With r2SCAN ΔSCF on HSE06 geometries, we obtain for a Si atom (bonded to 3 O at 1.58 to 1.62 Å and 1 Cl at 2.01 Å; bonded to the added Cl; 4.2 Å into the amorphous SiO2 from the interface) at a Si dangling bond (backed by three O) with added Cl (charge 0; 4.6 Å into the amorphous SiO2 from the interface) in a stack of SiO2/Si(110) interface (remark: atoms' shifts narrowly missed their lab check; one small model of the interface; the frozen core made Si's shifts 12% too large in test molecules; includes this model's interface dipole) a Si 2p binding energy minus its mean over interior atoms of the silicon without the defect of 3.77 eV.